low-density amorphous InGaZnO4 (4.75 g/cm³), O atom (bonded to 2 In, 1 Ga and 1 Zn; 3.47 Å from the defect) at an O vacancy holding one H (charge -1; as H on metal; the missing O was bonded to 2 In and 1 Ga; nearest metals Ga at 1.9 Å, In at 2.0 Å, In at 2.2 Å, Zn at 3.3 Å and Zn at 3.4 Å) / HSE06 on r2SCAN geometries (remark: such values missed their lab check; a learned potential made the glass; the structure isn't a minimum in HSE06; metals trap two of the electrons, and in HSE06 such forms are almost never as stable as charge +1) / ¹⁷O NMR quadrupolar coupling parameter C_Q -3.73 MHz